Simulation summary

When Cd1 Cu1 Si1 (F-43m) is calculated with LDA (remark: without LO-TO splitting), the highest zone-center phonon is 276 cm-1. When Al2 Ga1 N3 (Immm) is calculated with PBEsol (remark: without LO-TO splitting), the highest zone-center phonon is 645 cm-1.